Computed values

- epsilon-NbN (P63/mmc): DFT-r2SCAN mass density 8.21 g cm⁻³, E_compound − E_competing phases 246 meV per atom, atomisation energy per atom 6.70 eV atom⁻¹, N(EF) 0.57 per eV per atom [measured: NbN (NaCl type, Fm-3m): cohesive energy = 7.405 eV per atom; NbN (fcc, Fm-3m): density = 8.4 g/cm³ (298 K)]
- FeTaTe3 (P21/m): r2SCAN+rVV10 E_f -0.31 eV atom⁻¹